With LAK ΔSCF on r2SCAN geometries, we obtain for an O atom (neighbours Ga at 1.85 Å (which has 4 O), Ga at 1.87 Å (4 O), In at 2.14 Å (5 O)) in amorphous In-Ga-Zn-O (In:Ga:Zn = 1:2:1) (pristine structure from quench run 1) (remark: not checked against measurements; a learned potential made the glass) an O 1s BE shift vs. mean O BE of the defect-free film of 0.67 eV.
With LAK ΔSCF on r2SCAN geometries, we obtain for an O atom (of a hydroxyl; neighbours Zn at 1.93 Å (which has 4 O), Zn at 2.07 Å (4 O), In at 2.43 Å (5 O); H at 0.979 Å; 0.98 Å from the defect) at interstitial H (charge +1; as a hydroxyl; nearest metals Zn at 2.4 Å, Zn at 2.5 Å, In at 2.8 Å, Ga at 3.0 Å and In at 3.1 Å) in amorphous In-Ga-Zn-O (In:Ga:Zn = 2:1:2) (remark: a learned potential made the glass; without the cell's charged background, about 0.2 eV higher per unit of positive charge) an O 1s BE shift vs. mean O BE of the defect-free film of 1.94 eV.